We ran ωB97M-V/SMD//B3LYP-D4 on the third transition state in the aqueous cleavage of the Y-O bond of Y(OH)2(H2O)-OSi(OH)3 (a cluster model of a silicate of Y) by H3PO4 (3 further explicit waters, etchant at 1 mol/L, a path on which the metal first binds the new group; at this point: Y-O breaks) and found that its WBI(Y–O_leaving) is 0.13 and its charge of the departing O atom in the intrinsic atomic orbital basis is -1.06 e.